NH* on Co(0001); rev-vdW-DF2; minimum bond length from adsorbed-species nitrogen to surface cobalt: 1.85 Å; intra-adsorbate N–H bond length: 1.03 Å
Me-amd adsorbed on Co/Si-terminated CoSi(100), Me-amd: N,N'-dimethylacetamidinate; rev-vdW-DF2; minimum bond length from adsorbed-species nitrogen to surface cobalt: 1.92 Å; minimum bond length from adsorbed-species nitrogen to surface silicon: 1.83 Å; length of the longest C-N bond within the adsorbed species: 1.47 Å; length of the C–C bond in the adsorbed state: 1.51 Å
benzotriazole adsorbed on bare CoSi2(111), ending in a Si-Co-Si trilayer, coverage 0.91 × 10¹⁴ cm⁻², molecular state; rev-vdW-DF2; min. d(N–Co), adsorbate N to surface Co: 1.88 Å
HN(CH3)2 adsorbed on CoAl(110) exposing both Al and Co atoms; rev-vdW-DF2; minimum bond length from adsorbed-species nitrogen to surface cobalt: 2.11 Å; intra-adsorbate C–N bond length: 1.48 Å